Simulation summary

ordered Cd0.2Hg0.8Te (space group No. 119) by Stillinger-Weber (force field) -> bulk modulus 42 GPa
CrMo3Ru2 (space group No. 166), biaxial ε∥ = -1.2%, (11-20) plane by r2SCAN meta-GGA (remark: without LO-TO splitting) -> top optical phonon 396 cm-1
RhO2F6 (space group P-1) by HISS -> net moment 0.11 μB/atom
TiAu4 (space group No. 87) by DFT-LDA -> volume 16.2 Å³/atom
SrSn4Se2S3 (space group No. 71), at the lattice parameters of SrPb4Se2S3 by r2SCAN meta-GGA -> lowest optical phonon at the zone centre (negative if imaginary) -135.2 cm⁻¹
CsK2Br3 (space group No. 71), 4 GPa by r2SCAN meta-GGA (remark: without LO-TO splitting) -> top optical phonon 167 cm-1
RbScS2O8 (space group No. 164) by TASK -> theoretical smallest direct gap 5.529 eV
Ni2PdSn (space group No. 63), at the lattice parameters of Ni2AuSn by HISS -> theoretical band gap 0.00 eV
InGa3BSb5 (space group R3m) by PET-OMat-S (machine-learned potential) -> lowest optical phonon at the zone centre (negative if imaginary) 28.49 cm⁻¹
CoIr3Sb4Te4 (space group No. 146), biaxial ε∥ = -1.2%, (0001) plane by r2SCAN meta-GGA -> volume 21.5 Å³/atom
SrLiSF (space group P4/nmm) by HSE06 hybrid DFT -> volume 17.6 Å³/atom
Nb4CN3 (space group P2/m) by GGA-PBEsol -> lowest optical phonon at the zone centre (negative if imaginary) 170.6 cm⁻¹, electron-phonon coupling constant λ 0.335, electrons' mean free path at 300 K 8.421 nm
NbPt3 (space group No. 221), biaxial ε∥ = +0.5%, (001) plane by r2SCAN meta-GGA -> density 17.88 g/cm³, mean distance to the nearest neighbour 2.808 Å, shortest distance from Nb to its first shell of neighbours 2.808 Å, longest distance from Nb to its first shell of neighbours 2.824 Å, strain normal to the (001) plane -0.615 %
In4BP4Sb (space group R3m), at 3 GPa by GGA-PBEsol -> volume 23.2 Å³/atom
Ta2Zr5 (space group I4/mmm) by HISS -> density of states within about 0.2 eV of the Fermi level 1.071 states/eV per atom
ordered In0.75Al0.25N (space group No. 160) by r2SCAN meta-GGA -> lattice constant a 3.418 Å, lattice constant c 33.84 Å, density 6.218 g/cm³, mean distance to the nearest neighbour 2.052 Å